First-principles data

Compound & Symmetry & Theory & Result \\
\hline
barium manganese antimonide BaMn2Sb2 & I4/mmm & r2SCAN+rVV10 & magnitude of CQ(Mn) 12.6 MHz; position of the highest-frequency peak in the manganese NQR spectrum 3.77 MHz; EFG Vzz (Sb) 0.148 ×10²¹ V/m²; asymmetry parameter of the electric field gradient at Sb 0.00; magnitude of CQ(Sb) 1.95 MHz; position of the highest-frequency peak in the antimony NQR spectrum 0.585 MHz \\
La2Pd8As & Amm2 & r2SCAN & magnitude of CQ(As) 31.5 MHz; position of the highest-frequency peak in the arsenic NQR spectrum 15.9 MHz \\
Cu3S2Cl2 & P2/m & r2SCAN & magnitude of CQ(Cl) 14.3 MHz; position of the highest-frequency peak in the chlorine NQR spectrum 7.23 MHz \\
ZnGeP & C2/m & r2SCAN & magnitude of CQ(Ge) 26.1 MHz; position of the highest-frequency peak in the germanium NQR spectrum 4.03 MHz; EFG Vzz (P) -7.24 ×10²¹ V/m²; asymmetry parameter of the electric field gradient at P 0.92 \\
Na4Mn3TaS8 & R-3m & r2SCAN & magnitude of CQ(Ta) 28.9 MHz; position of the highest-frequency peak in the tantalum NQR spectrum 6.00 MHz \\
rubidium thallium zirconium bromide RbTlZrBr6 & P-31c & r2SCAN+rVV10 & magnitude of CQ(Br) 95.2 MHz; position of the highest-frequency peak in the bromine NQR spectrum 50.0 MHz \\
calcium copper tin sulfide CaCu2SnS4 & I-42m & r2SCAN & magnitude of CQ(S) 19.7 MHz; position of the highest-frequency peak in the sulfur NQR spectrum 10.6 MHz \\
Ba2MnPt4Sn3 intermetallic & P-4m2 & r2SCAN & magnitude of CQ(Mn) 33.6 MHz; position of the highest-frequency peak in the manganese NQR spectrum 10.1 MHz \\
Ca6Au2NS & P21/c & r2SCAN+rVV10 & magnitude of CQ(S) 0.765 MHz; position of the highest-frequency peak in the sulfur NQR spectrum 0.413 MHz \\
RbBiSn2Cl8 & P-1 & r2SCAN+rVV10 & magnitude of CQ(Bi) 121 MHz; position of the highest-frequency peak in the bismuth NQR spectrum 19.6 MHz; EFG Vzz (Sn) -16.0 ×10²¹ V/m²; asymmetry parameter of the electric field gradient at Sn 0.17 \\
Cr4Ru & I4/m & r2SCAN & magnitude of CQ(Ru) 44.9 MHz; position of the highest-frequency peak in the ruthenium NQR spectrum 13.5 MHz \\
cesium gadolinium silver telluride CsGd2Ag3Te5 & Cmcm & r2SCAN+rVV10 & magnitude of CQ(Gd) 152 MHz; position of the highest-frequency peak in the gadolinium NQR spectrum 78.4 MHz \\
Ba2LaFe2O7 & I4/mmm & r2SCAN+U & magnitude of CQ(La) 0.424 MHz; position of the highest-frequency peak in the lanthanum NQR spectrum 0.091 MHz; EFG Vzz (Fe) -2.80 ×10²¹ V/m²; asymmetry parameter of the electric field gradient at Fe 0.00 \\
potassium copper chloride KCu2Cl4 & Fddd & r2SCAN+U+rVV10 & magnitude of CQ(Cu) 2.52 MHz; position of the highest-frequency peak in the copper NQR spectrum 1.30 MHz; EFG Vzz (Cl) -8.58 ×10²¹ V/m²; asymmetry parameter of the electric field gradient at Cl 0.34; magnitude of CQ(Cl) 17.0 MHz; position of the highest-frequency peak in the chlorine NQR spectrum 8.65 MHz \\
Ni2PdB & Cmcm & r2SCAN & magnitude of CQ(Pd) 17.8 MHz; position of the highest-frequency peak in the palladium NQR spectrum 5.15 MHz; EFG Vzz (B) 0.47 ×10²¹ V/m²; asymmetry parameter of the electric field gradient at B 0.87; magnitude of CQ(B) 0.464 MHz; position of the highest-frequency peak in the boron NQR spectrum 0.259 MHz \\
CaCoGe2O6 & C2/c & r2SCAN+U & magnitude of CQ(Co) 95.8 MHz; position of the highest-frequency peak in the cobalt NQR spectrum 19.5 MHz; EFG Vzz (Ge) -11.3 ×10²¹ V/m²; asymmetry parameter of the electric field gradient at Ge 0.59; magnitude of CQ(Ge) 53.4 MHz; position of the highest-frequency peak in the germanium NQR spectrum 8.64 MHz \\
CsMnSbSe3 & Cmc21 & r2SCAN+rVV10 & magnitude of CQ(Mn) 24.0 MHz; position of the highest-frequency peak in the manganese NQR spectrum 7.19 MHz; EFG Vzz (Sb) -4.11 ×10²¹ V/m²; asymmetry parameter of the electric field gradient at Sb 0.25; magnitude of CQ(Sb) 53.9 MHz; position of the highest-frequency peak in the antimony NQR spectrum 16.0 MHz \\
Zn2AsPO7 & Cm & r2SCAN & magnitude of CQ(As) 119 MHz; position of the highest-frequency peak in the arsenic NQR spectrum 60.0 MHz; EFG Vzz (P) 5.85 ×10²¹ V/m²; asymmetry parameter of the electric field gradient at P 0.26 \\
francium silver thorium sulfide FrAgThS3 & Cmcm & r2SCAN+rVV10 & magnitude of CQ(Th) 1211 MHz; position of the highest-frequency peak in the thorium NQR spectrum 331 MHz \\
ThCu2 intermetallic & P6/mmm & r2SCAN & magnitude of CQ(Cu) 45.6 MHz; position of the highest-frequency peak in the copper NQR spectrum 22.8 MHz \\
CuCo(SO4)2 & P21/c & r2SCAN+U & magnitude of CQ(Co) 94.0 MHz; position of the highest-frequency peak in the cobalt NQR spectrum 20.1 MHz; EFG Vzz (S) -1.81 ×10²¹ V/m²; asymmetry parameter of the electric field gradient at S 0.68; magnitude of CQ(S) 3.03 MHz; position of the highest-frequency peak in the sulfur NQR spectrum 1.63 MHz \\
thallium tin vanadium fluoride TlSn2VF8 & P-1 & r2SCAN+U & magnitude of CQ(V) 9.18 MHz; position of the highest-frequency peak in the vanadium NQR spectrum 1.96 MHz \\
barium magnesium indium silicide BaMg2InSi & I4mm & r2SCAN & magnitude of CQ(Mg) 3.32 MHz; position of the highest-frequency peak in the magnesium NQR spectrum 0.884 MHz; EFG Vzz (In) -0.55 ×10²¹ V/m²; asymmetry parameter of the electric field gradient at In 0.00; magnitude of CQ(In) 10.3 MHz; position of the highest-frequency peak in the indium NQR spectrum 1.72 MHz \\
Hf6MnBi2 & P-62m & r2SCAN & magnitude of CQ(Bi) 7.09 MHz; position of the highest-frequency peak in the bismuth NQR spectrum 1.10 MHz \\
VMo2Al intermetallic & Ama2 & r2SCAN & magnitude of CQ(Al) 0.892 MHz; position of the highest-frequency peak in the aluminum NQR spectrum 0.242 MHz \\
SrNiAuGa2 & P4/nmm & r2SCAN & magnitude of CQ(Ni) 4.98 MHz; position of the highest-frequency peak in the nickel NQR spectrum 2.49 MHz \\
La3CoPd intermetallic & P21/c & r2SCAN & magnitude of CQ(Pd) 167 MHz; position of the highest-frequency peak in the palladium NQR spectrum 44.6 MHz \\
Ba2ZnGa2 intermetallic & Immm & r2SCAN & magnitude of CQ(Zn) 22.0 MHz; position of the highest-frequency peak in the zinc NQR spectrum 5.82 MHz; EFG Vzz (Ga) 4.74 ×10²¹ V/m²; asymmetry parameter of the electric field gradient at Ga 0.25; magnitude of CQ(Ga) 19.6 MHz; position of the highest-frequency peak in the gallium NQR spectrum 9.89 MHz \\
Ag2FeGeSe4 & Pmn21 & r2SCAN & magnitude of CQ(Ge) 4.35 MHz; position of the highest-frequency peak in the germanium NQR spectrum 0.687 MHz \\
Sr2CuAtO6 & I4/m & r2SCAN+U & magnitude of CQ(Cu) 84.2 MHz; position of the highest-frequency peak in the copper NQR spectrum 42.1 MHz; EFG Vzz (At) -15.6 ×10²¹ V/m²; asymmetry parameter of the electric field gradient at At 0.00 \\
LaPuN2I & P21/m & r2SCAN & magnitude of CQ(I) 139 MHz; position of the highest-frequency peak in the iodine NQR spectrum 41.3 MHz \\
bismuth copper oxide BiCuO2 & R-3m & r2SCAN & magnitude of CQ(Cu) 49.3 MHz; position of the highest-frequency peak in the copper NQR spectrum 24.6 MHz; EFG Vzz (O) 2.07 ×10²¹ V/m²; asymmetry parameter of the electric field gradient at O 0.00; magnitude of CQ(O) 1.28 MHz; position of the highest-frequency peak in the oxygen NQR spectrum 0.384 MHz \\